compound	space group	system	method	remark	result
amorphous mixed oxide of indium, gallium and zinc in the atomic proportions 1:3:2	-	Zn atom (bonded to 5 O; 3.56 Å from the defect) at interstitial H (charge -1; as H on metal; nearest metals Zn at 1.7 Å, Zn at 1.7 Å, Ga at 2.6 Å, Ga at 3.0 Å and Zn at 3.6 Å)	HSE06 on r2SCAN geometries	such values missed their lab check; a learned potential made the glass; usually not the lowest form at this charge	quadrupole coupling C_Q of ⁶⁷Zn -20.0 MHz
rearranged form of bare monoclinic HfO2(001), then modified (added HCl: 0.9 per nm²)	-	recoil ejection of OH from the surface, kick along the outward normal to the group OH as a whole, which has 2 O-Hf bonds to the surface and whose O lies 0.94 Å below the highest atom, 1.06 nm² cell at 0 K, one trajectory after a recoil of 7.646 eV	r2SCAN molecular dynamics	-	force pulling the OH back (at 5.94 fs) 3.79 eV/Å; force pulling the OH back (at 12.77 fs) 3.74 eV/Å; force pulling the OH back (at 21.07 fs) 2.67 eV/Å; force pulling the OH back (at 30.07 fs) 1.83 eV/Å; force pulling the OH back (at 43.57 fs) 0.57 eV/Å; force pulling the OH back (at 57.02 fs) 0.43 eV/Å
wurtzite AlN	P63mc	Zn on Al's site next to a vacancy of Al, in its lowest form at each charge	HSE06	the spin is unsure; not checked against measurements	relaxation volume (charge 0) 9.9 Å³; slope of the formation energy with tensile biaxial strain in the (001) plane (charge 0) -201 meV/%; slope of the formation energy with tensile strain under uniaxial stress along [100] (charge 0) -71 meV/%
Ag diffusion along the coincidence interface of Cu(111) with N-terminated WC-type TaN(0001)	-	matched at 4:3 surface cells, rotated by 30°, TaN strained by -0.6% and -0.6%	PBEsol	the same calculation in r2SCAN missed its lab check; an idealized interface	activation energy including any defect formation (along [-101]) 1.36 eV; activation energy including any defect formation (along [1-21]) 1.36 eV; activation energy in the easiest direction minus the bulk's -0.56 eV; activation energy in the easiest direction minus the bulk's, plus the segregation energy -0.62 eV
polar orthorhombic (Pca21) HfO2 with Gd on 6.25% of the cation sites and compensating vacancies on 1.56% of the O sites	-	(001) film at 0% biaxial strain, one quasi-random Hf30Gd2O63 cell, uniform polarization reversal with the polar and spacer layers swapping roles	r2SCAN+rVV10	4f levels left out	volume per cation site (at the transition state) 33.89 Å³; theoretical band gap (at the transition state) 3.79 eV
amorphous mixed oxide of indium, gallium and zinc in the atomic proportions 1:4:1	-	O atom (bonded to 1 In, 1 Ga and 1 Zn; 3.45 Å from the defect) at interstitial H (charge +1; as a hydroxyl; nearest metals Ga at 2.4 Å, Ga at 2.4 Å, Ga at 2.7 Å, In at 3.1 Å and Ga at 3.1 Å)	LAK on r2SCAN geometries	such values missed their lab check; a learned potential made the glass	quadrupole coupling C_Q of ¹⁷O 4.66 MHz
polar o-HfO2 with 12.5% of the cations replaced by Ce	-	(001) film at 0% biaxial strain, one quasi-random Hf28Ce4O64 cell, uniform polarization reversal with the polar and spacer layers swapping roles	LDA	the same calculation in r2SCAN+rVV10 missed its lab check; real films switch at far lower fields	intrinsic coercive field from the path's steepest slope (forward) 13.1 MV/cm; intrinsic coercive field from the path's steepest slope (backward) 11.8 MV/cm
O vacancy near the o-Hf0.5Zr0.5O2(100)/a-Al2O3 interface	-	1.3 Å into the amorphous Al2O3 from interface 1, total charge +1, reaction: H in the O vacancy → the vacancy + H on a nearby anion	HISS + transition-state theory with a kT/h prefactor	one path at one site in one model; not checked against measurements	log10 of the zero-point-corrected forward rate per second (at 125 °C) -17.4; log10 of the zero-point-corrected forward rate per second (at 400 °C) -4.8
Σ83 (119)[1-10] symmetric tilt grain boundary in rock-salt TaC	-	-	PBEsol+SOC + Landauer transport	the same calculation in r2SCAN missed its lab check on pure metals' clean boundaries	specific resistance 1.76 fΩ m²; mean electron reflection probability 63.1 %; Landauer conductance per area 0.3577 ×10¹⁵ S/m²
gallium zinc oxide (amorphous, 5 Ga per 1 Zn)	-	Ga atom (bonded to 4 O; 2.68 Å from the defect) at an O vacancy (charge +2; the missing O was bonded to 3 Ga; nearest metals Ga at 2.0 Å, Ga at 2.1 Å, Ga at 2.7 Å, Ga at 2.7 Å and Zn at 3.2 Å)	LAK on r2SCAN geometries	such values missed their lab check; a learned potential made the glass	quadrupole coupling C_Q of ⁷¹Ga 13.4 MHz
amorphous mixed oxide of indium, gallium and zinc in the atomic proportions 2:1:3	-	O atom (bonded to 4 Zn; 2.91 Å from the defect) at an O vacancy (charge 0; the missing O was bonded to 1 In, 1 Ga and 2 Zn; nearest metals Zn at 1.6 Å, Zn at 1.6 Å, In at 2.0 Å, Ga at 2.3 Å and Zn at 3.3 Å)	r²SCAN	not checked against measurements; a learned potential made the glass; with the core hole its sign may differ	initial-state O 1s binding-energy shift (relative to its element's mean in the defect-free film) 0.06 eV; initial-state O 1s binding-energy shift (relative to the same atom without the defect) 0.27 eV
β-Si3N4(0001) with 6.0 OH and 6.0 NH per nm²	-	etch step (*N)2(*NH)Si(OH) + HF(g) + NH3(g) → (*N)(*NH)SiF(OH) + *NH + NH3(g) (HF breaking the Si-N back bond (to *N), with NH3 as the proton's relay), 1.50 nm² cell	HSE06-D3(BJ)//r2SCAN+rVV10	r2SCAN+rVV10 missed its lab check on barriers; a higher saddle may lie on the way; a proton is already shared or passed in the adsorbed state; the saddle covers only a later part of the step; the surface is metastable, as it has a lower form	activation barrier (from the adsorbed state) 1.57 eV; overall barrier (largest rise from any state to a later one, desorption included) 1.57 eV